Computed values

FeO (space group P42/mmc), (101) facet, 9.9 Å film by PBEsol (remark: not the ground state) → work function 5.1 eV [expt.: FeO (NaCl type, Fm-3m): work function = 3.85 eV]